hexagonal HfOsGe [#189], r2SCAN structure by r2SCAN+SOC => (ρ₀λ)_a, constant mean free path 41.3 ×10⁻¹⁶ Ω m², product of bulk resistivity and electron mean free path for current along c, with constant mean free path 7.31 ×10⁻¹⁶ Ω m², resistivity scaling figure of merit ρλ (constant-λ approximation, from orientation-averaged σ) 16.2 ×10⁻¹⁶ Ω m²
reaction Ru(dmpd)2(g) + 3 CH3CH(CH3)OH(g) → Ru(s) + 3 CH3C(CH3)O(g) + 7 C2H4(g), dmpd: 2,4-dimethylpentadienyl by ωB97M(2) with measured sublimation enthalpies (remark: the same calculation in ωB97M-V missed its lab check) => enthalpy change of the reaction at 298 K 4.68 eV
indium gallium oxide (amorphous, 3 In per 1 Ga), In atom (bonded to 4 O and 1 H; to 6 O without the defect; 1.79 Å from the defect) at an O vacancy holding two H (charge +2; as one H on metal and a hydroxyl; the missing O was bonded to 1 In and 2 Ga; nearest metals In at 1.8 Å, Ga at 1.8 Å, Ga at 2.7 Å, Ga at 2.9 Å and Ga at 3.5 Å) by r²SCAN (remark: not checked against measurements; a learned potential made the glass; without the cell's charged background, about 0.2 eV higher per unit of positive charge; with the core hole its sign may differ) => initial-state In 1s core-level shift (CLS) from the mean In binding energy in the defect-free film 0.35 eV, ΔEB(In 1s, initial state) with respect to the same site in the defect-free cell 0.15 eV
gaseous Ru(CO)(PMe3)⁻, doublet, anion of: carbonyl(trimethylphosphine)ruthenium by ωB97X-D3(BJ) => zero-point energy correction 3.325 eV
CoCl2(10-14) with a single extra CoCl2 formula unit, reaction Co(py)2* + 2 Cl* → CoCl2(py)2(g) (py = pyridine) at the added Co atom (originally bonded to 4 Cl), 1.49 nm² cell by HSE06-D3(BJ)//r2SCAN+rVV10 (remark: not checked against measurements) => energy required for desorption of the etch product 1.66 eV
CH3CO adsorbed on Al/Rh-terminated RhAl(110) by rev-vdW-DF2 => total net Bader charge summed over the adsorbate atoms -0.55 e, work-function difference between the surface with and without the adsorbate, one adsorbate per 1.01 nm² -0.36 eV, top harmonic vibrational frequency of the adsorbed species 3027 1/cm
F-43m GaAs with [Se_As] = 1.4×10²¹ cm⁻³ (6.25% of As sites), periodic array of neutral dopants, at the undoped r2SCAN lattice, no spin-orbit coupling by r²SCAN (remark: the same calculation in HSE06 missed its lab check) => calculated bandgap shift of the undoped host with the same number of added electrons and a uniform compensating background -0.008 eV
cubic copper [#225], Cl_Cu–S_Cu defect pair, 108-site supercell by PBEsol on rescaled r2SCAN geometries (remark: not checked against measurements; the two sharing one site, which wasn't tried, may be lower; the interaction reaches far, so further shells and periodic images may matter; only an order of magnitude, with no vibrational entropy) => log₁₀ Keq for the pairing reaction X + Y ⇌ XY at 100 °C (dilute limit, concentrations normalized per host atom) 6.6, log₁₀ Keq for the pairing reaction X + Y ⇌ XY at 400 °C (dilute limit, concentrations normalized per host atom) 4.2
amorphous Al2O3 sandwiched between TaN(001) electrodes, with extra oxygen at an areal density of 4.8 atoms/nm², interface 1 by GGA-PBEsol (remark: one small model of the interface; the same calculation in HSE06 failed its lab check on electron barriers) => p-type SBH, EF − E_VBM(oxide) 2.86 eV
alpha-silicon nitride [#159], Sr incorporated on the Si sublattice (Sr(Si)), on the 6c site with 4 N neighbours at a mean 1.74 Å by r²SCAN (remark: this charge state isn't settled) => μ_Sr in the PAW sphere at defect charge state q = +3 0.00 μ_B
an isolated pair of neutral Mg and V atoms, lowest electronic state found, spin-unrestricted by scalar-relativistic r2SCAN => spin-squared expectation value ⟨S²⟩ at 0.45 Å 0.76, spin-squared expectation value ⟨S²⟩ at 0.5 Å 0.76, spin-squared expectation value ⟨S²⟩ at 0.6 Å 0.76, spin-squared expectation value ⟨S²⟩ at 0.7 Å 0.76, spin-squared expectation value ⟨S²⟩ at 0.8 Å 0.76, spin-squared expectation value ⟨S²⟩ at 0.9 Å 3.80
gaseous SbCl2I⁻, doublet, anion of: dichloroiodoantimony by ωB97X-D3(BJ) => maximum Hirshfeld spin population on a single Cl atom 0.07, Hirshfeld spin population ρ_spin(I) 0.06
interstitial In in amorphous Si3N4, Fermi level at mid-gap by HSE06 on r2SCAN geometries (remark: not checked against measurements; a learned potential made the glass; the guest binds to a flaw of the glass in some cells) => energetically favored charge state 1 e
O_i defect in amorphous In-Ga-Zn oxide, cation ratio In:Ga:Zn = 4:2:3, at a site where it rests at charge 0 as a peroxide ion, with O bonded to Ga at 1.96 Å, Zn at 2.07 Å, and O bonded to Zn at 2.19 Å, In at 2.29 Å, In at 2.37 Å by HSE (remark: a learned potential made the glass; not checked against measurements, and a related check on crystals missed; a single hole may be bound too weakly; one site in one model) => correlation energy U -1.36 eV
fluorite calcium fluoride, H–vacancy complex (H(i)–V(Ca)), in its lowest form at each charge by r²SCAN (remark: not checked against measurements) => ε(-/0) − Ev 0.54 eV, pressure coefficient of the (0/-1) transition level relative to the valence band maximum 31 meV/GPa, d(EC − ET)/dp, 0/-1 level 36 meV/GPa
amorphous SiO2 with 4.1 OH per nm², reaction O-H* + MoF6 → O-MoF5* + HF at a full inhibitor layer of butylphosphonic acid (bound by BuPO3H2 + OH* → PC4H10O3* + H2O; 3.4 per nm²), 1.45 nm² cell, gas at 10 Pa by transition-state theory on HSE06-D3(BJ)//r2SCAN+rVV10 (remark: not checked against measurements; one patch of a glass that a learned potential made; the slab has a lower form; with estimated vibrations) => log10 of the first-order rate constant for reaction of the adsorbed species, in s⁻¹, at 400 °C -7.8
bare C54-TiSi2(001), F atom (in F3S; bonded to S; F-S 1.73 Å) of reacted SF6 (split into F3S (on Si) and 3 × F (on Ti)), coverage 0.64 per nm² by r2SCAN on r2SCAN+rVV10 geometries (remark: the thin slab distorts; the surface is metastable, as it has a lower form; other products may be lower) => F Bader charge (ground state) -0.60 e
silicon, Cl–As complex (Cl(i)–As(Si)), in its lowest form at each charge by HSE (remark: the pair may not be bound) => defect level E(+2/0) − Ev, hydrostatic strain with ΔV/V₀ = -1.5% 0.436 eV, defect level E(+2/0) − Ev, hydrostatic strain with ΔV/V₀ = +1.5% 0.456 eV, charge transition level ε(+2/0) relative to the VBM at +2% biaxial strain in the (001) plane, most favorable defect orientation 0.277 eV, Fermi level above EV at which the stable charge state changes between +2 and 0, for the lowest-energy defect orientation at -1% strain under uniaxial stress along [110] 0.361 eV, Fermi level above EV at which the stable charge state changes between +2 and 0, for the lowest-energy defect orientation at +1% strain under uniaxial stress along [110] 0.396 eV
Mo3Si [Pm-3n], randomly placed Si atoms on Mo sites, 12.0 per 100 lattice sites, or 16% of the Mo sites by GGA-PBEsol => typical Si–Si NN distance 2.59 Å, typical interatomic distance from silicon to the closest molybdenum atom 2.61 Å, typical Mo–Mo NN distance 2.44 Å
gas-phase dissociation InMe2(GeH3) → InMe2 + GeH3 by CCSD(T)//ωB97X-D3(BJ) (remark: not checked against measurements) => 0 K bond dissociation energy 2.65 eV
tetragonal dimolybdenum nitride [#141], hydrogen atoms randomly occupying nitrogen lattice sites, 6.2 per 100 lattice sites, or 19% of the N sites, atoms at rest, averaged over directions by r2SCAN + Kubo-Greenwood on PBEsol geometries (remark: not checked against measurements; the perfect host distorts too; even the perfect host changes shape in PBEsol, so it may not keep this structure) => residual resistivity ρ0 57.5 micro-ohm cm, residual electrical resistivity normalized by defect concentration 9.2 μΩ cm per % of sites
baddeleyite-type hafnium oxide, N–H complex (N(i)–H(i)), net spin 0 μB at charge +2 and 1 μB at charge +1, in a metastable form at charge +1 by HISS + one-dimensional multiphonon theory with HSE06 coupling (remark: one charge is never the lowest (negative U); from an extrapolated curve; near or past the s-wave limit, so it only shows fast capture; such values missed their lab check badly, and real capture can be far faster) => electron capture cross-section σn at 300 K via direct multiphonon emission, defect charge q = +2 before capture 1.8e-13 cm²
polar Pca2₁ orthorhombic Hf0.5Zr0.5O2, (001) film at -1% biaxial strain, one quasi-random Hf16Zr16O64 cell, single domain, axis 1 the long one and 3 along the polarization as counted from fluorite by LDA (remark: not checked against measurements) => out-of-plane d33,f of a substrate-clamped film -3.30 pm/V
amorphous indium gallium zinc oxide with an atomic ratio of In:Ga:Zn = 1:3:2, Zn atom (bonded to 4 O; 3.43 Å from the defect) at interstitial H (charge -1; as H on metal; nearest metals Zn at 1.8 Å, In at 1.8 Å, Ga at 2.6 Å, Zn at 2.9 Å and Zn at 3.0 Å) by r²SCAN (remark: such values missed their lab check; a learned potential made the glass; usually not the lowest form at this charge) => zinc-67 quadrupolar coupling C_Q 25.7 MHz, EFG tensor asymmetry 0.74
AlBr3* → AlBr2* + Br* on W(110) by RPBE//rev-vdW-DF2 (remark: a pose with a barely broken bond is lower) => ETS − EIS, with the adsorbed reactant as initial state 0.02 eV
an isolated pair of neutral Ti and Zr atoms, lowest electronic state found, head-on collision, by centre-of-mass energy by scalar-relativistic LDA (remark: not checked against measurements) => distance of closest approach at 1 eV 1.572 Å, distance of closest approach at 3 eV 1.525 Å, distance of closest approach at 10 eV 1.416 Å, distance of closest approach at 30 eV 1.252 Å, distance of closest approach at 100 eV 1.022 Å, distance of closest approach at 300 eV 0.802 Å
Al0.75Sc0.25N:Be (rock salt, 12.5 cation% Be, 4.17% of N sites vacant for charge compensation), stress-free, one quasi-random Al30Sc12Be6N46 cell by r2SCAN+rVV10 => ECN of N 5.0, mean bond distance of N to its bonded neighbours 2.005 Å
amorphous indium gallium zinc oxide with an atomic ratio of In:Ga:Zn = 2:1:1, Zn atom (bonded to 4 O at 1.92 to 2.03 Å), defect-free, quenched sample 5 by r2SCAN with semicore states (remark: such values missed their lab check; a learned potential made the glass) => zinc-67 quadrupolar coupling C_Q -10.9 MHz
8-formula-unit BaTiO3 perovskite supercell with 1 Ca substituted for Ba, stress-free, space group R3m, pseudocubic axes a ≤ b ≤ c by r2SCAN+rVV10 (remark: not checked against measurements; functionals give different space groups) => lattice parameter along the a axis 3.986 Å, b-axis length 3.986 Å, c 3.986 Å, volume per f.u. 63.35 Å^3, average bond angle at the anions bridging octahedra 172.2 °, largest departure of a unit-cell angle from 90° 0.2 °
the gas-phase dissociative electron attachment e⁻ + BCl2(PH3) → BCl2⁻ + PH3 by r2SCAN-D4//ωB97X-D3(BJ) (remark: not checked against measurements) => thermochemical threshold Eth(0 K) -0.16 eV
gas-phase protolysis Ru(EtCp)(dmpd) + N2H4 → Ru(NH2NH)(EtCp) + Hdmpd, Hdmpd: 2,4-dimethyl-1,3-pentadiene, dmpd: 2,4-dimethylpentadienyl by PW6B95-D3(BJ)//ωB97X-D3(BJ) (remark: the same calculation in ωB97M-V missed its lab check on transition metals' reaction enthalpies) => enthalpy change from reactants to products at 298 K 146.3 kJ/mol
bare Mo(110), surface Mo atom (bonded to H and 10 Mo, and to C and Mo of the adsorbate; 0.1 Å above the adsorbate-free surface's top heavy atom; one of 2 alike) beside reacted Mo(C6H6)2 (split into C12H11Mo (on Mo) and H (on Mo)), coverage 0.89 per nm² by RPBE ΔSCF on r2SCAN+rVV10 geometries (remark: its lab check passed, but had no case like this; other products may be lower) => binding energy Eb of the molybdenum 3d5/2 level with respect to the Fermi energy after calibration to one experimental line 227.78 eV, Mo 3d5/2 BE shift from the substrate signal -0.11 eV